DFT results

compound & symmetry & system & theory & remark & calculated Eg [eV] \\
\hline
V2In & No. 139 & -1% biaxial strain in the (001) plane & HSE06 & - & 0.00 \\
ordered ZrS0.5SeTe0.5 & No. 6 & - & r2SCAN+D3(BJ) & doubtful: the gap is so narrow that the bands may be crossed or inverted & 0.03 \\